(101̄0)-oriented AlN whose outermost Al atoms each carry one NH₂ and whose outermost N atoms each carry one H, Cl atom (bonded to Mo; Cl-Mo 2.31 Å) of intact adsorbed MoO2Cl2, at a coverage of 1.08/nm² by PBEsol ΔSCF on r2SCAN+rVV10 geometries (remark: its lab check passed, but had no case like this) -> Cl 2p3/2 BE (vs. E_vac of the adsorbate-free surface, one-point calibration to experiment) 202.68 eV
HfO₂(1̄11) (monoclinic, hydroxylated, 2.3 terminal OH nm⁻² + 2.3 bridging OH nm⁻²), Cl atom (in Cl2P; bonded to P) of reacted PCl3 (split into Cl2P (on Hf and O) and Cl (on Hf)), at a coverage of 0.76/nm² by PBEsol ΔSCF on r2SCAN+rVV10 geometries (remark: its lab check passed, but had no case like this; other products may be lower) -> Cl 2p3/2 BE (vs. E_vac of the adsorbate-free surface, one-point calibration to experiment) 204.31 eV
clean NiSi(010) (Pnma setting, b the shortest axis), Cl atom (in Cl3Nb; bonded to Nb, and to Ni of the surface) of reacted NbCl5 (split into Cl3Nb (on Ni and Si), Cl (on Si) and Cl (on Ni and Si)), at a coverage of 0.89/nm² by RPBE ΔSCF on r2SCAN+rVV10 geometries (remark: its lab check passed, but had no case like this; the thin slab distorts; the surface is metastable, as it has a lower form; other products may be lower) -> E_B(Cl 2p3/2) (E_F = 0, calibrated to one experimental line) 198.31 eV
Si(111) with a full monolayer of OH in on-top sites, Cl atom (no bond to the surface; accepting 3 H bonds from O) of reacted ZrCl4 (split into Cl3Zr (on O) and Cl (with no bond to the surface)), at a coverage of 0.87/nm² by HSE06 ΔSCF on r2SCAN+rVV10 geometries (remark: its lab check passed, but had no case like this; an idealized termination; other products may be lower) -> Cl 2p3/2 BE (vs. E_vac of the adsorbate-free surface, one-point calibration to experiment) 202.02 eV
(0001) face of wurtzite-structure ZnO after hydroxylation, carrying 5.6 OH bridges per nm², Cl atom (bonded to Hf) of intact adsorbed HfCl4, at a coverage of 0.92/nm² by HSE06 ΔSCF on r2SCAN+rVV10 geometries (remark: its lab check passed, but had no case like this; the slab has an unscreened polarization field; the slab's own field lowers the top's lines by roughly 0.2 eV against the substrate's; a bond of the surface opens) -> Cl 2p3/2 BE (vs. E_vac of the adsorbate-free surface, one-point calibration to experiment) 202.56 eV
bare amorphous Al2O3, Cl atom (in BCl2; bonded to B, and to Al of the surface) of reacted BCl3 (split into BCl2 (on Al and O) and Cl (on Al)), coverage 0.90 per nm² by HSE06 ΔSCF on r2SCAN+rVV10 geometries (remark: its lab check passed, but had no case like this; one small patch, and a learned potential made the glass; other products may be lower) -> Cl 2p3/2 BE (vs. E_vac of the adsorbate-free surface, one-point calibration to experiment) 205.85 eV
clean anatase-TiO₂(101) slab, Cl atom (bonded to Si, and to Ti of the surface) of intact adsorbed SiMe3Cl, at a coverage of 0.86/nm² by r2SCAN ΔSCF on r2SCAN+rVV10 geometries (remark: its lab check passed, but had no case like this; at best metastable, as a reacted form is lower) -> Cl 2p3/2 BE (vs. E_vac of the adsorbate-free surface, one-point calibration to experiment) 205.17 eV
clean Ge(100)-p(2×2) with buckled dimers, Cl atom (bonded to Mo, and to Ge of the surface; one of 4 alike) of intact adsorbed MoOCl4, at a coverage of 0.78/nm² by r2SCAN ΔSCF on r2SCAN+rVV10 geometries (remark: its lab check passed, but had no case like this; at best metastable, as a reacted form is lower) -> Cl 2p3/2 BE (vs. E_vac of the adsorbate-free surface, one-point calibration to experiment) 203.94 eV
bare InP(110), Cl atom (in Cl3Ti; bonded to Ti; one of 3 alike) of the adsorbed product of the step TiCl4 → TiCl3* + Cl*, coverage 0.68 per nm² by PBEsol ΔSCF on r2SCAN+rVV10 geometries (remark: its lab check passed, but had no case like this; the product may have lower forms) -> Cl 2p3/2 BE (vs. E_vac of the adsorbate-free surface, one-point calibration to experiment) 204.36 eV
bare β-Ga₂O₃ (010) surface, Cl atom (bonded to Ga of the surface) of reacted SiH2Cl2 (split into SiH2 (on O) and 2 × Cl (on Ga)), at a coverage of 0.73/nm² by r2SCAN ΔSCF on r2SCAN+rVV10 geometries (remark: its lab check passed, but had no case like this; the surface is metastable, as it has a lower form; other products may be lower) -> Cl 2p3/2 BE (vs. E_vac of the adsorbate-free surface, one-point calibration to experiment) 204.47 eV
pristine GaN(101̄0), Cl atom (bonded to Ga of the surface) of reacted HCl (split into Cl (on Ga) and H (on N)), at a coverage of 1.01/nm² by PBEsol ΔSCF on r2SCAN+rVV10 geometries (remark: its lab check passed, but had no case like this; other products may be lower) -> Cl 2p3/2 BE (vs. E_vac of the adsorbate-free surface, one-point calibration to experiment) 203.41 eV
Ru(0001), with a quarter layer of O in hcp hollows (2×2), Cl atom (bonded to W, and to 2 Ru of the surface) of intact adsorbed WOCl4, coverage 0.99 per nm² by r2SCAN ΔSCF on r2SCAN+rVV10 geometries (remark: its lab check passed, but had no case like this; at best metastable, as a reacted form is lower) -> E_B(Cl 2p3/2) (E_F = 0, calibrated to one experimental line) 198.91 eV
bare Si₀.₅Ge₀.₅(100) slab with surface dimers buckled in a p(2 × 2) pattern, Cl atom (bonded to Si, and to Si of the surface) of intact adsorbed Si2Cl6, at a coverage of 0.82/nm² by r2SCAN ΔSCF on r2SCAN+rVV10 geometries (remark: its lab check passed, but had no case like this; one random arrangement of the alloy; at best metastable, as a reacted form is lower) -> Cl 2p3/2 BE (vs. E_vac of the adsorbate-free surface, one-point calibration to experiment) 204.72 eV
bare 4H-polytype SiC(112̄0), Cl atom (bonded to Si of the surface) of reacted SiH2Cl2 (split into ClH2Si (on C and Si) and Cl (on Si)), at a coverage of 0.93/nm² by PBEsol ΔSCF on r2SCAN+rVV10 geometries (remark: its lab check passed, but had no case like this; other products may be lower) -> Cl 2p3/2 BE (vs. E_vac of the adsorbate-free surface, one-point calibration to experiment) 204.28 eV
Si₃N₄(101̄0) (β phase, NH₂: 4.5 nm⁻², NH: 4.5 nm⁻²), Cl atom (bonded to Si; one of 4 alike) of intact adsorbed SiCl4, at a coverage of 0.76/nm² by r2SCAN ΔSCF on r2SCAN+rVV10 geometries (remark: its lab check passed, but had no case like this) -> Cl 2p3/2 BE (vs. E_vac of the adsorbate-free surface, one-point calibration to experiment) 202.45 eV
bare monoclinic-phase ZrO₂ (1̄11) substrate, Cl atom (in Cl5W; bonded to W; Cl-W 2.27 Å; one of 2 alike) of reacted WCl6 (split into Cl5W (on O and Zr) and Cl (on Zr)), at a coverage of 0.75/nm² by r2SCAN ΔSCF on r2SCAN+rVV10 geometries (remark: its lab check passed, but had no case like this; other products may be lower; less sure, as electrons probably drifted into a level that the hole pulls down) -> Cl 2p3/2 BE (vs. E_vac of the adsorbate-free surface, one-point calibration to experiment) 204.62 eV
HfO₂/SiO₂ on strained Si₀.₇₅Ge₀.₂₅(001) with the in-plane lattice constant of Si, added Cl atom (bonded to 1 Si at 2.08 Å; 0.5 Å into the amorphous SiO2 from the Si0.75Ge0.25/SiO2 interface at the channel's lower face) at a Si dangling bond (backed by two Ge and one Si) with added Cl (charge 0; 0.1 Å into the Si0.75Ge0.25 from the Si0.75Ge0.25/SiO2 interface at the channel's lower face) in a stack by HSE06 ΔSCF (remark: atoms' shifts narrowly missed their lab check; one small model of the interface; the alloy is an ordered stand-in) -> chlorine 2p3/2 core-electron binding energy (ref. Si₀.₇₅Ge₀.₂₅ VBM, single-line experimental calibration) 198.59 eV
clean C54-TiSi₂(001) slab, Cl atom (bonded to Ti of the surface) of reacted SiMeCl3 (split into CH3Cl2Si (on Si and Ti) and Cl (on Ti)), at a coverage of 0.64/nm² by PBEsol ΔSCF on r2SCAN+rVV10 geometries (remark: its lab check passed, but had no case like this; the thin slab distorts; the surface is metastable, as it has a lower form; other products may be lower) -> E_B(Cl 2p3/2) (E_F = 0, calibrated to one experimental line) 198.24 eV
pristine rhodium (111) substrate, Cl atom (bonded to P, and to Rh of the surface) of intact adsorbed PCl3, at a coverage of 1.01/nm² by r2SCAN ΔSCF on r2SCAN+rVV10 geometries (remark: its lab check passed, but had no case like this; at best metastable, as a reacted form is lower) -> E_B(Cl 2p3/2) (E_F = 0, calibrated to one experimental line) 199.15 eV
amorphous HfO2 on monolayer MoS2, added Cl atom (bonded to 3 Mo at 2.45 to 2.46 Å; 1.5 Å into the monolayer MoS2 from the interface) at Cl on S's site with added H (charge +2; 0.6 Å into the monolayer MoS2 from the interface) in a stack by PBEsol ΔSCF on HSE06+D3(BJ) geometries (remark: atoms' shifts narrowly missed their lab check; one small model of the interface) -> Cl 2p3/2 binding energy referenced to the valence band maximum of monolayer MoS₂, single-line calibrated 199.71 eV
hydroxylated hexagonal La2O3(0001), with 10.0 OH per nm², Cl atom (in Cl5Si2; bonded to Si) of the adsorbed product of the step O-H* + Si2Cl6 → O-Si(SiCl3)Cl2* + HCl (SiCl3 = trichlorosilyl), coverage 0.83 per nm² by PBEsol ΔSCF on r2SCAN+rVV10 geometries (remark: its lab check passed, but had no case like this; one of several forms of this termination; the surface is metastable, as it has a lower form; the product may have lower forms; a little less sure, as it converged slowly) -> Cl 2p3/2 BE (vs. E_vac of the adsorbate-free surface, one-point calibration to experiment) 201.93 eV
OH-terminated amorphous InGaZnO₄ (6.9 OH nm⁻²), Cl atom (in AlCl; bonded to Al; accepting an H bond from O) of the adsorbed product of the step O-H* + O-AlCl2* → (O)2AlCl* + HCl (earlier: AlCl3 monomer binds at O-H and loses Cl as HCl), at a coverage of 0.86/nm² by PBEsol ΔSCF on r2SCAN+rVV10 geometries (remark: its lab check passed, but had no case like this; one small patch, and a learned potential made the glass; the surface is metastable, as it has a lower form; the product may have lower forms) -> Cl 2p3/2 BE (vs. E_vac of the adsorbate-free surface, one-point calibration to experiment) 203.44 eV